Relaxed structures from a DFT study of the aqueous cleavage of the Sn-N bond of SnF3-NHSn(OH)3 (a cluster model of the oxidised surface of a nitride of Sn) by HF2⁻; 3 further explicit waters

They can include metastable forms and fragments. Learned potentials proposed many of the starting structures.

The reactants' complex (5 F, 11 H, 1 N, 6 O and 2 Sn atoms, charge -1, singlet), relaxed in B3LYP-D4 in a continuum of water:
25
pbc="F F F"
O -3.138 2.127 -0.363
Sn -1.489 1.183 0.173
O -0.014 2.468 -0.111
O -1.611 0.617 2.056
N -1.05 -0.484 -1.056
Sn 1.059 -0.963 -1.533
F 2.981 -1.408 -1.869
F 0.542 -1.284 -3.445
F 0.689 -2.886 -1.134
F -0.287 -1.723 2.166
F -1.97 -2.656 0.833
O 2.034 1.572 1.53
O 1.506 -0.835 0.577
O 1.405 1.018 -1.828
H -3.937 1.633 -0.112
H 0.577 2.071 -0.816
H -1.105 -0.223 2.196
H -1.463 -1.315 -0.599
H -1.552 -0.368 -1.946
H 1.298 2.063 1.094
H -1.23 -2.286 1.436
H 1.843 1.617 2.48
H 1.739 0.078 0.936
H 2.355 1.208 -1.872
H 0.819 -1.223 1.208

The products' complex (5 F, 11 H, 1 N, 6 O and 2 Sn atoms, charge -1, singlet), relaxed in B3LYP-D4 in a continuum of water:
25
pbc="F F F"
O -0.929 2.137 2.496
Sn -0.199 1.525 0.703
O 0.795 -0.197 1.621
O 1.506 2.595 0.885
N -0.997 3.238 -0.457
Sn -0.008 -3.109 -1.005
F 0.028 -1.431 -2.172
F 1.462 -3.898 -2.119
F -1.372 -3.839 -2.271
F -1.486 -2.26 0.079
F -0.158 -4.777 0.096
O 0.755 0.839 -1.206
O -1.797 0.466 0.102
O 1.329 -2.272 0.291
H -1.789 1.722 2.67
H 1.003 -1.039 1.045
H 2.124 2.158 1.491
H -1.643 -0.503 0.127
H -2.021 3.268 -0.418
H 0.478 -0.052 -1.569
H 1.727 0.852 -1.189
H -0.648 4.132 -0.098
H -0.732 3.181 -1.446
H 0.35 -0.508 2.426
H 2.223 -2.229 -0.083

An intermediate (5 F, 11 H, 1 N, 6 O and 2 Sn atoms, charge -1, singlet), relaxed in B3LYP-D4 in a continuum of water:
25
pbc="F F F"
O -2.861 0.322 0.667
Sn -0.85 0.458 0.878
O -0.601 -1.547 -0.028
O -0.796 2.376 1.523
N -0.566 1.236 -1.15
Sn 0.931 0.768 -2.629
F 0.79 -1.214 -2.181
F 2.394 0.92 -1.215
F 2.338 0.301 -3.958
F -0.487 0.549 -4.026
F 1.158 2.713 -3.051
O 1.384 0.358 1.08
O -0.69 -0.469 2.696
O 0.402 -2.85 2.064
H -3.119 -0.567 0.374
H -0.159 -2.167 0.622
H -0.677 2.41 2.485
H 0.077 -2.02 2.502
H -1.467 1.067 -1.613
H 1.88 0.57 0.239
H 1.697 -0.516 1.37
H -0.522 2.255 -1.027
H -1.573 -0.589 3.083
H -0.048 -1.536 -0.856
H 1.367 -2.829 2.15

An intermediate (5 F, 11 H, 1 N, 6 O and 2 Sn atoms, charge -1, singlet), relaxed in B3LYP-D4 in a continuum of water:
25
pbc="F F F"
O -1.439 -2.284 -1.673
Sn -0.366 -1.231 -0.334
O -1.67 0.486 -0.718
O 0.91 -0.501 -1.922
N 0.683 0.012 1.084
Sn 1.526 1.998 0.738
F -0.23 2.566 -0.141
F 2.208 3.869 0.535
F 0.762 2.523 2.521
F 3.249 1.424 1.603
F -3.481 0.076 0.934
O -1.802 -1.631 1.272
O 0.837 -2.77 0.161
O 2.188 1.498 -1.144
H -2.152 -1.748 -2.053
H -2.483 0.441 -0.093
H 0.445 -0.315 -2.755
H 3.149 1.368 -1.173
H 1.459 -0.563 1.432
H -2.608 -0.949 1.21
H -2.171 -2.53 1.233
H 0.053 0.118 1.889
H 0.656 -3.547 -0.392
H -1.209 1.351 -0.542
H 1.485 0.342 -1.673

The reactants' complex (5 F, 11 H, 1 N, 6 O and 2 Sn atoms, charge -1, singlet), relaxed in B3LYP-D4 in a continuum of water:
25
pbc="F F F"
O 0.45 0.668 2.277
Sn -0.7 1.106 0.63
O -1.816 1.604 -1.158
O 0.797 2.016 -0.354
N -0.829 -0.938 0.056
Sn 0.984 -1.839 -0.811
F 2.635 -2.581 -1.661
F -0.113 -2.53 -2.336
F 0.637 -3.537 0.2
F -0.882 0.67 -3.172
F -0.563 -0.168 4.297
O -2.143 2.042 1.615
O 2.002 -0.97 0.713
O 1.206 -0.062 -2.047
H -0.136 0.171 3.432
H -1.436 1.192 -2.073
H 1.541 2.179 0.25
H -1.072 -1.488 0.889
H -1.604 -1.062 -0.605
H -1.985 1.998 2.573
H 2.947 -0.863 0.525
H -2.766 1.405 -1.112
H 1.162 0.069 1.943
H 1.325 0.747 -1.479
H 0.36 0.173 -2.591
